Sc17Ti4Ta4C21 [P-1] | r²SCAN | atomic volume: 13 Å^3/atom
Cu2ZnGeTe2S2 [P1], (100) surface plane | r²SCAN+rVV10 | E_surf: 0.5 J m⁻²
Sc7HfV7O28(CO4) [Fmm2] | HSE | computed E_gap: 3.8 eV
BaCuGe [P63/mmc] | GGA-PBEsol | compression modulus: 53 GPa
KWO3 [Cmcm] | r²SCAN | heat of formation: -2.2 eV per atom
MgGeN2 [I-42d] | r²SCAN | atomic volume: 12 Å^3/atom
CsAlWSi2N5 [P1] | r²SCAN+rVV10 | compression modulus: 37 GPa
Rb18Ti4O17 [P-1] | r²SCAN | G-modulus: 11 GPa | Young's modulus (Y): 29 GPa